Calculated properties

| Formula | Symmetry | Functional | Shear modulus G [GPa] | Young's modulus E [GPa] |
|---|---|---|---|---|
| Cr4GeSe8 | F-43m | r2SCAN | 27 | 70 |
| CrRh3 | Pm-3m | r2SCAN | 142 | 357 |
| Rb3AlO3 | C2/m | r2SCAN | 14 | 37 |
| CuCdVO4 | Cmcm | r2SCAN | 36 | 97 |